Within HISS, a (11$\bar{2}$0) thin film of BaLaPd$_{2}$Ga$_{2}$ (roughly 9 Å in thickness, outermost Ga sites occupied by Sn) is found to have a calculated E$_{gap}$ of 0.00 eV.

triclinic BiSe$_{2}$Cl$_{4}$ (P$\bar{1}$) was studied in M06-HF, where its calculated E$_{gap}$ equals 5.79 eV.